DFT results

| crystal | space group | system | functional | remark | result |
|---|---|---|---|---|---|
| Nb8TaAl3Mo4 | Pm-3m | - | r2SCAN | - | density 8.473 g/cm³; mean distance to the nearest neighbour 2.784 Å; lattice constant a 6.481 Å; mean distance from Al to its 8 nearest neighbours 2.821 Å; mean distance from Ta to its 8 nearest neighbours 2.762 Å |
| AuCu3-type Ir₃U | - | - | r2SCAN | - | density of states within about 0.2 eV of the Fermi level 0.983 states/eV per atom; mean Fermi velocity 2.620 10⁵ m/s |
| ZrHf₅N₆ | Cm, no. 8 | neutral C interstitial defect, 36-atom cell | MS-B86bl | - | density of states within about 0.4 eV of the Fermi level 0.238 states/eV per atom |
| Cu3N | Pm-3m | Hf substituting for Cu, 1 in 24 | r2SCAN | doubtful | substitution energy 0.01 eV |
| anti-ThCr2Si2-type BiLa₂O₂ | - | Sr on the Bi site, 1 in 5 | SG4 | - | density of states within about 0.4 eV of the Fermi level 0.100 states/eV per atom |
| GaTi₂C MAX phase | P6₃/mmc, no. 194 | - | AM05 | doubtful: it includes the strain energy of another functional's geometry | energy of formation -0.84 eV/atom |
| monoclinic BaCO3 | P21/m | neutral C vacancy, 40-atom cell, from the pure elements | MACE-MPA-0 (machine-learned potential) | - | defect formation energy 6.62 eV |
| CrBaSeO₆ | C2, no. 5 | neutral O monovacancy (site 3 of 3), 27-atom cell | PBEsol+U | - | net spin moment of the cell 4 μB; largest spin moment on one atom 2.013 μB |
| ZrWMo2S8 | P-6m2 | neutral S vacancy (site 2 of 4), 36-atom cell, from the pure elements | HSE06 | doubtful: it includes the strain energy of another functional's geometry | defect formation energy 3.67 eV |
| PdTi₂Si₂(100) surface | P4/mbm, no. 127 | 9.3 Å film | MS-B86bl | - | density of states within about 0.2 eV of the Fermi level 0.763 states/eV per atom |
| Lu₂Y₆O | Fm-3m, no. 225 | - | PBEsol | - | density of states within about 0.4 eV of the Fermi level 1.185 states/eV per atom |
| TiNaCs₂Cl₆ | - | (110) film, about 11 Å thick, with F for the outermost Cl | PBEsol | - | largest spin moment on one atom 1.071 μB |
| PtTiSe₃Te | P3m1, no. 156 | neutral Se monovacancy (site 1 of 3), 24-atom cell | r2SCAN+D3(BJ) | doubtful: the average over energy may be far from the value at the Fermi level itself, and can even change the other way | density of states within about 0.4 eV of the Fermi level 0.477 states/eV per atom |
| BaAuAl2Ge | I4mm | (100) surface, 13.3 Å film | SOGGA | doubtful: it includes the strain energy of another functional's geometry | surface energy 0.99 J/m2 |
| Ir₃Ru(111) surface | Pm-3m, no. 221 | 8.8 Å film | PBEsol | - | work function 5.52 eV |
| TlHg₂WF₆(001) surface | Immm, no. 71 | 9.7 Å film | r2SCAN | - | surface energy 0.08 J/m2 |
| YSc4InN6 | P-3m1 | - | HISS | - | computed widest gap near the Fermi level 1.847 eV; computed gap between filled and empty levels 1.847 eV |
| MgBiO3 | R-3 | (11-20) surface, 11.1 Å film | r2SCAN+D3(BJ)-ATM | - | surface energy 1.02 J/m2 |
| Mn₂YPN(100) surface | Cmcm, no. 63 | 3.6 Å film | PBEsol+SOC | - | net moment 1.63 μB/atom |
| Zn₄Rh₅Si(110) surface | P4/mmm, no. 123 | 6.2 Å film | EV93 | - | density of states within about 0.2 eV of the Fermi level 0.787 states/eV per atom |
| Bi4Ta2O11 | P-1 | Cd substituting for Bi (site 3 of 4), 1 in 8 | PBEsol | doubtful: the cell isn't fully relaxed | substitution energy 1.26 eV |
| VHfS₂Se₂ | Cm, no. 8 | - | r2SCAN+D3(BJ) | - | density of states within about 0.4 eV of the Fermi level 0.389 states/eV per atom; spin polarisation near the Fermi level 73.65 %; largest spin moment on one atom 1.338 μB |
| Mg2HgZn3Te6 | P3m1 | neutral Te vacancy (site 3 of 6), 36-atom cell, from the pure elements | r2SCAN | - | defect formation energy 1.26 eV |
| Ga₄N₂PAs(010) surface | Cm, no. 8 | 8.8 Å film | r2SCAN+D4 | - | electron affinity 4.47 eV |